When Ca substituting for Rh in Ti2Rh (space group I4/mmm) (20% Ca) is calculated with PBEsol, the DOS near EF (about ±0.4 eV) is 0.927 states/eV per atom.